At the r2SCAN+rVV10 level, the reaction Se-Se + H2 → Se-H + H-Se of one molecule with one Se-Se bond in a-As2Se3 (selected Se–Se bond, r = 2.37 Å, low TS energy, attacked Se bound to 1 Se and 1 As, leaving Se bound to 1 Se and 1 As at 86° to the bond) (remark: a learned potential made the glass; other bonds change too) shows a change in zero-point energy from the isolated gas molecule and empty glass to the transition state of 0.07 eV.